First-principles data

Task: estimate the DFT (PBEsol) result for monoclinic Sc3InGa2N6 [C2/m] (remark: doubtful: it includes the strain energy of another functional's geometry).
Answer: formation energy referenced to the P4/mmm phases of ScInN2 and ScGaN2 1.902 meV atom⁻¹

Task: estimate the DFT (PBEsol) result for rhombohedral ordered MgS0.5Se0.5 [R-3m].
Answer: electron effective mass 0.31 m_e